K2Na3Au5H15 (C2/m); r2SCAN meta-GGA; magnetic moment 0.00 μB/atom